Computed values

With r2SCAN, we obtain for interstitial H near SiO₂ on Si-strained Si₀.₇₅Ge₀.₂₅(110) (5.2 Å into the amorphous SiO2 from interface 2, bonded to 1 O at charge +1, bonded to 1 Si at charge -1) (remark: one site in one model; one charge is only metastable; the same calculation in HSE06 missed its lab check) a (+1/0) charge transition level above the VBM of Si₀.₇₅Ge₀.₂₅ of 1.10 eV and a (+1/-1) charge transition level above the VBM of Si₀.₇₅Ge₀.₂₅ of 0.61 eV.
Calculations on a Si vacancy near the heterointerface of Si₀.₇₅Ge₀.₂₅ coherently grown on Si(001) (0.7 Å into the Si from interface 1, at a site bonded to 4 Si) with r2SCAN (remark: one site in one model; one charge is only metastable; a nearby site is lower; a lower state of another sort isn't counted; the same calculation in HSE06 missed its lab check) yield a (+2/+1) charge transition level above the VBM of Si₀.₇₅Ge₀.₂₅ of -0.28 eV and a (+1/0) charge transition level above the VBM of Si₀.₇₅Ge₀.₂₅ of -0.17 eV.
With HSE06, we obtain for an O vacancy near the interface of HfO2/SiO2 on Si0.75Ge0.25(001) strained to Si (0.1 Å into the amorphous SiO2 from interface 1, the upper (001) face of Si0.75Ge0.25 against SiO2) (remark: one site in one model; one charge is only metastable; this method missed its lab check) a (0/-1) charge transition level above the VBM of Si₀.₇₅Ge₀.₂₅ of 2.83 eV, a (0/-2) charge transition level above the VBM of Si₀.₇₅Ge₀.₂₅ of 2.02 eV and a (-1/-2) charge transition level above the VBM of Si₀.₇₅Ge₀.₂₅ of 1.21 eV.